Simulation summary

r2SCAN+rVV10 gives the reaction Si-N + HCl → Si-Cl + H-N of one molecule with one Si-N bond in amorphous SiOCN with 11% H (modelled as Si40O40N18C10H14) (at one 1.74 Å bond picked as typical, with the attacked Si bonded to 3 O and 1 N, and the leaving N to 1 H and 2 Si at angles of 107° and 139° to the bond, in the product) (remark: the glass is a bond-switching model; the attacked bond doesn't fully break) a Bader charge of the attacked Si of 3.16 e, a Bader charge of the leaving N of -1.66 e, a Bader charge of the molecule's Cl of -0.75 e and a Bader charge of the transferred H of 0.48 e.

r2SCAN+rVV10 gives the reaction Si-Si + NH3 → Si-NH2 + H-Si of one molecule with one Si-Si bond in hydrogenated amorphous silicon carbide (SiC:H) with 42% H (modelled as Si40C44H60) (at one 2.39 Å bond picked for a low transition state, with the attacked Si bonded to 2 C and 2 Si, and the leaving Si to 1 H, 2 C and 1 Si at angles of 98°, 116° and 116° to the bond, at the transition state) (remark: the glass is a bond-switching model) a Bader charge of the attacked Si of 1.86 e, a Bader charge of the leaving Si of 1.57 e, a Bader charge of the molecule's N of -1.49 e and a Bader charge of the transferred H of 0.44 e.

r2SCAN+rVV10 predicts that the reaction Si-O + HBr → Si-Br + H-O of one molecule with one Si-O bond in porous OSG (SiCOH) network of composition Si27C18O45H54 with three Si atoms for every two methyl groups (precursor state, intact molecule beside a representative 1.61 Å bond in a 143° Si–O–Si bridge, target Si bound to 4 O, departing O to 2 Si) (remark: the glass is a bond-switching model) has a Bader charge of the attacked Si of 3.27 e, a Bader charge of the leaving O of -1.64 e, a Bader charge of the molecule's Br of -0.23 e and a Bader charge of the transferred H of 0.23 e.

r2SCAN+rVV10 gives the reaction Si-O + H2O → Si-OH + H-O of one molecule with one Si-O bond in borosilicate glass (Si30B8O72 model, Si:B = 15:4) (prior to exposure to the molecule, single site chosen for low TS energy: bond length 1.62 Å, attacked Si bound to 4 O, leaving O bound to 2 Si at 149° to the bond) (remark: the glass is a bond-switching model) a Bader charge of the attacked Si of 3.27 e and a Bader charge of the leaving O of -1.63 e.

r2SCAN+rVV10 predicts that the reaction Si-N + HBr → Si-Br + H-N of one molecule with one Si-N bond in Si2N2O with an amorphous structure (at one 1.87 Å bond picked for a low product, with the attacked Si bonded to 1 O and 3 N, and the leaving N to 3 Si at angles of 89° and 153° to the bond, before the molecule comes) (remark: a learned potential made the glass) has a Bader charge of the attacked Si of 3.10 e and a Bader charge of the leaving N of -2.27 e.

r2SCAN+rVV10 gives the reaction Si-O + H2O → Si-OH + H-O of one molecule with one Si-O bond in amorphous CaMgSi2O6 (at one 1.62 Å bond picked as typical, with the attacked Si bonded to 4 O, and the leaving O to 1 Si and 2 Ca at angles of 94° and 108° to the bond, before the molecule comes) (remark: a learned potential made the glass) a Bader charge of the attacked Si of 3.20 e and a Bader charge of the leaving O of -1.56 e.

r2SCAN+rVV10 predicts that the reaction Si-C + CH3OH → Si-OCH3 + H-C of one molecule with one Si-C bond in hydrogenated amorphous silicon carbon nitride (SiCN:H) with 39 at.% H (model composition Si36N22C28H54) (unreacted molecule next to one representative bond, d(Si–C) = 1.89 Å, attacked Si bound to 3 N + 1 C, leaving C to 2 H + 2 Si, angles to the bond at C = 107°, 110°, 115°) (remark: the glass is a bond-switching model) has a Bader charge of the attacked Si of 3.00 e, a Bader charge of the leaving C of -1.45 e, a Bader charge of the molecule's O of -1.19 e and a Bader charge of the transferred H of 0.61 e.

r2SCAN+rVV10 predicts that the reaction Si-O + HCl → Si-Cl + H-O of one molecule with one Si-O bond in SiO2 glass with six Si atoms per OH group (represented by Si36O75H6) (transition state of the reaction at one 1.64 Å bond chosen for a low-energy saddle point, where the Si under attack has 4 O neighbours and the leaving O has 2 Si, its other bond lying at 125° to this one) (remark: the glass is a bond-switching model; the highest of 2 saddles; a higher saddle may lie on the way) has a Bader charge of the attacked Si of 3.23 e, a Bader charge of the leaving O of -1.56 e, a Bader charge of the molecule's Cl of -0.72 e and a Bader charge of the transferred H of 0.67 e.

r2SCAN+rVV10 gives the reaction Si-O + NH3 → Si-NH2 + H-O of one molecule with one Si-O bond in Si32C16O48H32 model of organosilicate glass (SiCOH) in which one bridge in four is CH2 (representative site, bond length 1.64 Å, first shell of attacked Si: 2 O + 2 C, first shell of leaving O: 2 Si at 131° to the bond, product-state value) (remark: the glass is a bond-switching model; other bonds change too) a Bader charge of the attacked Si of 2.98 e, a Bader charge of the leaving O of -1.42 e, a Bader charge of the molecule's N of -1.65 e and a Bader charge of the transferred H of 0.62 e.

r2SCAN+rVV10 predicts that the reaction Si-O + H2 → Si-H + H-O of one molecule with one Si-O bond in organosilicate glass (SiCOH) with one methyl group to three Si (modelled as Si30C10O55H30) (at one 1.6 Å bond picked as typical, with the attacked Si bonded to 4 O, and the leaving O to 2 Si at an angle of 164° to the bond, with the molecule beside it, before it reacts) (remark: the glass is a bond-switching model) has a Bader charge of the attacked Si of 3.28 e, a Bader charge of the leaving O of -1.64 e, a Bader charge of the molecule's attacking H of -0.01 e and a Bader charge of the transferred H of 0.01 e.

r2SCAN+rVV10 gives the reaction Si-O + NH3 → Si-NH2 + H-O of one molecule with one Si-O bond in fluorine-doped silicate glass (SiOF) with 7 at% F (Si36F8O68 supercell) (TS structure for a 1.62 Å scissile bond chosen as representative, where the attacked silicon has 4 O ligands and the leaving oxygen binds 2 Si at 150° to the bond) (remark: the glass is a bond-switching model) a Bader charge of the attacked Si of 3.23 e, a Bader charge of the leaving O of -1.53 e, a Bader charge of the molecule's N of -1.54 e and a Bader charge of the transferred H of 0.57 e.

r2SCAN+rVV10 gives the reaction Si-O + H2O → Si-OH + H-O of one molecule with one Si-O bond in a-SiO_x with x = 1.5 (simulation cell: Si44O66) (pristine network before the molecule arrives, at one representative 1.64 Å bond from the attacked Si in its SiO4 unit to the leaving O, which bridges 2 Si at 124°) (remark: the glass is a bond-switching model) a Bader charge of the attacked Si of 3.25 e and a Bader charge of the leaving O of -1.64 e.

r2SCAN+rVV10 predicts that the reaction Si-O + H2O → Si-OH + H-O of one molecule with one Si-O bond in ZrSiO4 with an amorphous structure (at the transition state for a representative 1.58 Å Si–O bond, attacked Si coordinated by 4 O, leaving O by 1 Si and 1 Zr at 140° to the bond) (remark: a learned potential made the glass; other bonds change too; the attacked bond doesn't fully break) has a Bader charge of the attacked Si of 3.24 e, a Bader charge of the leaving O of -1.42 e, a Bader charge of the molecule's O of -1.41 e and a Bader charge of the transferred H of 0.63 e.

r2SCAN+rVV10 gives the reaction Si-O + HF → Si-F + H-O of one molecule with one Si-O bond in organosilicate glass (SiCOH) with one methyl group to each Si (modelled as Si22C22O33H66) (at one 1.64 Å bond picked for a low transition state, with the attacked Si bonded to 2 O and 2 C, and the leaving O to 2 Si at an angle of 137° to the bond, with the molecule beside it, before it reacts) (remark: the glass is a bond-switching model) a Bader charge of the attacked Si of 3.03 e, a Bader charge of the leaving O of -1.63 e, a Bader charge of the molecule's F of -0.82 e and a Bader charge of the transferred H of 0.76 e.

r2SCAN+rVV10 gives the reaction Si-N + H2S → Si-SH + H-N of one molecule with one Si-N bond in Si3N4 with an amorphous structure (reacted configuration for one typical 1.65 Å bond, starting first shell of attacked Si: 4 N, of departing N: 2 Si, starting angle at N 129°) (remark: a learned potential made the glass; other bonds change too; the attacked bond doesn't fully break) a Bader charge of the attacked Si of 3.12 e, a Bader charge of the leaving N of -1.98 e, a Bader charge of the molecule's S of -0.83 e and a Bader charge of the transferred H of 0.42 e.

r2SCAN+rVV10 gives the reaction Si-C + HBr → Si-Br + H-C of one molecule with one Si-C bond in amorphous SiBCN (hydrogen content 8 at.%, cell composition Si28B24N54C8H10) (at one 1.77 Å bond picked for a low product, with the attacked Si bonded to 2 N and 1 C, and the leaving C to 1 B and 2 Si at angles of 110° and 117° to the bond, before the molecule comes) (remark: the glass is a bond-switching model) a Bader charge of the attacked Si of 2.78 e and a Bader charge of the leaving C of -2.62 e.